Computed values

We ran AM05 on a neutral Ti-on-Ga antisite defect (TiGa) in GaTi3C [Cmmm] (30-atom simulation cell, with respect to the elemental phases) (remark: doubtful: it includes the strain energy of another functional's geometry) and found that its defect formation enthalpy ΔHf is 1.4 eV.
When a neutral vanadium-on-Zn antisite defect in ZnMn2V [P4/mmm] (32-atom simulation cell, with respect to the elemental phases) is calculated with SOGGA (remark: doubtful: it includes the strain energy of another functional's geometry), the defect formation enthalpy ΔHf is 0.0 eV.